Pd2HfGa in Pmmn / r²SCAN / EFG tensor eigenvalue V$_{zz}$ for Pd -2.35 ×10²¹ V/m² / EFG asymmetry parameter η at the Pd site 0.27 / magnitude of C$_Q$(Pd) 37.5 MHz / highest-frequency Pd NQR line 11.1 MHz / EFG tensor eigenvalue V$_{zz}$ for Hf -4.39 ×10²¹ V/m² / EFG asymmetry parameter η at the Hf site 0.58